Q: What does DFT (r2SCAN) give for Sc2IrCu (space group Fm-3m)?
A: The G-modulus is 48 GPa and the Young's modulus (Y) is 129 GPa.

Q: What does r2SCAN+rVV10 give for Ge4Se3S (space group R-3m)?
A: The G-modulus is 22 GPa and the Young's modulus (Y) is 53 GPa.

Q: What does DFT (r2SCAN) give for AcLi₃As₂ (space group P3̄m1)?
A: The G-modulus is 39 GPa and the Young's modulus (Y) is 93 GPa.

Task: estimate the DFT (r2SCAN) result for Zr₈C₅ (space group R3̄m).
Answer: G-modulus 101 GPa and Young's modulus (Y) 249 GPa